First-principles data

ZnHgSSe (P2/m) by GGA-PBEsol => density of states within about 0.2 eV of the Fermi level 0.272 states/eV per atom